Computed values

| compound | symmetry | case | method | remark | result |
|---|---|---|---|---|---|
| β-Si3N4 | P63/m | Au on Si's site, net spin 0 μB at charge -1 and 1 μB at charge -2, in a metastable form at charge -2 | DFT (r2SCAN) | the spin is unsure; this method missed its lab check | double acceptor level (−/2−) above E_v 1.97 eV; double acceptor level (−/2−) below E_c 3.02 eV |
| cross-layer W_SeV_Se complex in suspended monolayer 2H-WSe2 | - | - | r2SCAN+rVV10 + SOC | such values missed their lab check | acceptor level (0/−) above E_v 1.22 eV; acceptor level (0/−) below E_c 0.20 eV; absolute (0/-1) transition level (vacuum level = 0) -3.87 eV |
| single Sb adatom on a freestanding 1T-SnSe2 monolayer | - | - | hybrid DFT (HSE06) | the defect holds the carrier little better than the perfect sheet does; a charge is only barely stable; such values missed their lab check | double donor level (2+/+) above E_v 0.10 eV; double donor level (2+/+) below E_c 1.42 eV; absolute (+2/+1) transition level (vacuum level = 0) -6.48 eV |
| zeta-Nb2O5 | - | phosphorus on the oxygen site (PO), site 4e (2 × Nb, mean bond length 1.93 Å) | r2SCAN with HSE06 band edges + a polaron self-interaction correction | a charge may not be stable; the host's gap is unsure; this method missed its lab check | transition level (5+/4+) above E_v 3.19 eV; transition level (5+/4+) below E_c 0.87 eV |
| trigonal Te | - | chromium interstitial (Cr_i) | hybrid DFT (HSE06) | an unsure finite-size correction; a lower state may be missing; spin-orbit coupling matters here, and is left out; less sure for a partly filled d or f shell; a charge may not be stable; this method missed its lab check | double donor level (2+/+) above E_v 0.14 eV; double donor level (2+/+) below E_c 0.58 eV |
| rutile SnO2 | P42/mnm | Se on O's site | r2SCAN with HSE06 band edges | an unsure finite-size correction; the host's gap may be too narrow | transition level (6+/4+) above E_v 0.74 eV; transition level (6+/4+) below E_c 2.11 eV |
| a vacancy of Se beside a vacancy of Se across the layer in free-standing monolayer SnSe (puckered) | - | - | r2SCAN+rVV10 + SOC | the same atoms are lower as another defect; an unsure charge correction; such values missed their lab check | double acceptor level (−/2−) above E_v 1.23 eV; double acceptor level (−/2−) below E_c 0.07 eV; absolute (-1/-2) transition level (vacuum level = 0) -3.42 eV |
| Cl-for-S substitution in a suspended 2H Janus MoSSe monolayer | - | - | r2SCAN+rVV10 | such values missed their lab check | donor level (+/0) above E_v 1.14 eV; donor level (+/0) below E_c 0.52 eV; absolute (+1/0) transition level (vacuum level = 0) -4.74 eV; acceptor level (0/−) above E_v 1.86 eV; acceptor level (0/−) below E_c -0.20 eV; absolute (0/-1) transition level (vacuum level = 0) -4.02 eV |